DFT results

compound & space group & case & method & result \\
\hline
RbNaMg2P2 & P4mm & - & r²SCAN & formation energy -0.75 eV per atom \\
Mg2CuTeO6 & P1 & neutral O vacancy (site 5 of 6), 30-atom cell & HSE06 & calculated gap between filled and empty levels 1.799 eV; net spin moment of the cell 3 μB; largest spin moment on one atom 0.784 μB \\